Computed values

Within RPBE//rev-vdW-DF2, BHN(C(CH3)(NCH3))(CH3)* → BN(C(CH3)(NCH3))(CH3)* + H* on the Ir(111) surface is found to have an intrinsic activation energy of the surface step, from the adsorbed reactant of 0.00 eV.